Calculated properties

* (100)-oriented ZnSnN₂ surface (Pca2₁, #29), film thickness 14.8 Å: PBE average nearest-neighbour interatomic distance 2.022 Å, film thickness (nucleus to nucleus) 12.78 Å, min. internuclear distance 1.904 Å
* AgAlCl4 (C2/m), sheet, 1 layer: PBE+D3(BJ) average nearest-neighbour interatomic distance 2.392 Å, distance between the outermost atomic planes 2.736 Å, unit-cell parameter a 3.510 Å, unit-cell parameter b 6.843 Å
* (11-20)-oriented TaNbCN surface (R3m, #160), film thickness 7.8 Å: PBEsol average nearest-neighbour interatomic distance 2.092 Å, film thickness (nucleus to nucleus) 6.327 Å, min. internuclear distance 2.055 Å
* GaVC2 (P63mc), (10-10) surface, 5.7 Å film: PBE average nearest-neighbour interatomic distance 1.899 Å, film thickness (nucleus to nucleus) 4.887 Å, min. internuclear distance 1.807 Å